DFT results

La-site Ge in hexagonal La₂O₃ (space group P3̄m1, No. 164) (charge -2, spin 1/2, about C1 symmetry, nucleus: La with 7 O at 2.33 to 3.15 Å, 3.71 Å from the atom with the most spin) was studied in DFT-HSE06 (remark: this charge is never the stable one; the isotropic part lacks core polarization), where its smallest-magnitude principal value of the HFC tensor A(¹³⁹La) equals 10.1 MHz, its middle eigenvalue of the ¹³⁹La hyperfine interaction tensor (ordered by absolute value) equals 10.7 MHz and its largest-magnitude principal value of the ¹³⁹La hyperfine tensor equals 21.7 MHz.